Ba2LaPt3Sn3 [R32]
functional: LAK
N(E) within ~0.4 eV of EF: 0.667 states/eV per atom

ScZrN2 [P4/mmm], -1.5% uniaxial strain along [110], other dimensions held
functional: LAK
N(E) within ~0.2 eV of EF: 0.215 states/eV per atom
Fermi velocity averaged over the Fermi surface: 8.926 10⁵ m/s
E(ε) − E(0): 5.273 meV per atom
uniaxial normal stress (compression negative): -7.783 GPa

anti-K2NiF4-type Ca4Bi2O, +3% shear, axes [100] and [001]
functional: r2SCAN+D3(BJ)-ATM
remark: without LO-TO splitting
maximum zone-center phonon frequency (no LO-TO splitting): 328 1/cm

Y6C2NO3 [C2/m, no. 12], at 6 GPa
functional: r2SCAN-L
atomic volume: 14.3 A^3/atom

VFeO3 [R3c, no. 161]
functional: r2SCAN+rVV10
ΔHf: -2.13 eV per atom

Rb2AgRhH6 [P-3m1, no. 164], ε_biax = -4.5% in the (0001) plane
functional: optB88-vdW
E(ε) − E(0): 11.31 meV per atom
half-trace of the in-plane stress tensor (compression negative): -2.749 GPa

RbSnP [R3m, no. 160]
functional: WC
remark: doubtful
CBM effective mass: 0.11 m₀

Co3Si [P6_3/mmc, no. 194], uniaxial strain ε = +2.4% along [0001]
functional: GFN1-xTB (tight binding)
atomic volume: 10.6 A^3/atom

ordered Sr0.5Ca0.5Y2Ag2Au [Imm2, no. 44]
functional: r²SCAN
average distance from Sr to its 14 nearest neighbors: 3.481 Å

ZnSnF6 [R-3, no. 148], ε_biax = -1.5% in the (0001) plane
functional: GGA-PBEsol
remark: without LO-TO splitting
maximum zone-center phonon frequency (no LO-TO splitting): 594 1/cm

ordered InSb0.75P0.25 [Cm, no. 8], constrained to the In4As3P lattice
functional: GGA-PBEsol
remark: without LO-TO splitting
maximum zone-center phonon frequency (no LO-TO splitting): 344 1/cm

MgSF [C2/m, no. 12]
functional: PBEsol+D3
atomic volume: 16.2 A^3/atom

Ba2AgCuAl6 [R-3m]
functional: HSE06
calculated band gap Eg: 0.00 eV

Ba2ZnH6 [P-3m1, no. 164], ε_biax = +2.4% in the (0001) plane
functional: r²SCAN
cell length a: 5.655 Å
lattice constant c: 4.510 Å
theoretical density: 4.602 g/cm³
nearest-neighbor distance averaged over all atoms: 2.059 Å
shortest Ba–neighbor distance in the first coordination shell: 2.732 Å
maximum first-shell bond length around barium: 2.896 Å

TaTiW8 [P-1, no. 2]
functional: r²SCAN
average distance from Ta to its 8 nearest neighbors: 2.758 Å

Y3Au3Ag3AlGa2 [Imm2, no. 44]
functional: HSE06
calculated band gap Eg: 0.00 eV

ordered In0.8Al0.2P [I-4m2, no. 119]
functional: TASK
CBM effective mass: 0.17 m₀

Zr2TiIr2In3 [Amm2, no. 38]
functional: HSE03
remark: doubtful
N(E) within ~0.2 eV of EF: 0.218 states/eV per atom

zinc blende BeSe, +1.5% shear, axes [001] and [110]
functional: GFN1-xTB (tight binding)
E(ε) − E(0): 1.044 meV per atom
shear stress τ: 1.318 GPa

CaCo2Si2 [I4/mmm, no. 139], ε_biax = +2.4% in the (001) plane
functional: r²SCAN
remark: without LO-TO splitting
maximum zone-center phonon frequency (no LO-TO splitting): 376 1/cm

ordered In0.5GaAl0.5NAs [Pm, no. 6]
functional: r²SCAN
average nearest-neighbor distance at the 4-coordinate As site: 2.430 Å

chalcopyrite CuAlS2 [I-42d, no. 122], uniaxial strain ∥ [001]: +3%, transverse dimensions constant
functional: GGA-PBEsol
E(ε) − E(0): 6.132 meV per atom
uniaxial normal stress (compression negative): 3.583 GPa

ordered In0.4Ga0.6As0.6Sb0.4 [R3m, no. 160]
functional: r²SCAN
ΔHf: -0.29 eV per atom

Ti2TaW3 [P3m1, no. 156]
functional: MACE-MPA-0 (machine-learned potential)
atomic volume: 16.5 A^3/atom